Calculated properties

At the r2SCAN level, Na2Li2HfTe4 [C2/m, no. 12] (remark: without LO-TO splitting) shows a highest zone-center phonon of 373 cm⁻¹.
According to r2SCAN, Ru2Ir7C [R3m] has a volume of 13.2 Å³ per atom.
According to r2SCAN, LuBr2F [Immm, no. 71] has a density of 5.15 g/cm³, an energy above competing phases of 18 meV/atom and a cohesive energy of 4.80 eV/atom.
At the r2SCAN+U level, La2NiCoO6 [R-3] shows a largest atomic moment of 1.54 μB, a magnetisation of 0.31 T and a lead of parallel spins over the best other order of 50 meV per magnetic atom.